Computed values

Compound & Space group & System & Method & Remark & Mean binding energy of fluorine in the interstices [eV atom⁻¹] & Volume increase of the F-filled structure relative to the unfilled host [%] & Fluorine uptake in atoms per formula unit & ΔE vs. competing phases (F-filled host) [meV/atom] \\
\hline
Ho3InN & Pm-3m & element: F & DFT-r2SCAN & 4f levels left out & 4.93 & 30.6 & 2 & 245 \\